First-principles data

gas-phase dissociative electron attachment e⁻ + SnH(OMe)3 → SnH(OMe)2 + OCH3⁻ by r2SCAN-D4//ωB97X-D3(BJ) (remark: not checked against measurements) -> thermochemical threshold at 0 K 1.56 eV
gaseous GeCl4(NH3), name: amminetetrachlorogermanium by binary-encounter-Bethe (BEB) theory on Hartree-Fock orbitals with an ωB97M-V threshold (remark: not checked against measurements) -> σ$_{ion}$ (total, electron impact, 100 eV) 17.4 Å², σ$_{ion}$ (total, electron impact, 200 eV) 13.5 Å², σ$_{ion}$ (total, electron impact, 500 eV) 7.74 Å², σ$_{ion}$ (total, electron impact, 1000 eV) 4.65 Å²